Calculated properties

orthorhombic Hf₂LiN₄Pr (Cmcm) | DFT-r2SCAN | principal component of the electric field gradient at the lithium site 0.036 ×10²¹ V/m² | Li quadrupolar asymmetry parameter ηQ 0.86 | magnitude of e²qQ/h at the Li site 0.035 MHz | highest Li NQR frequency 0.020 MHz | principal component of the electric field gradient at the hafnium site -10.1 ×10²¹ V/m² | Hf quadrupolar asymmetry parameter ηQ 0.81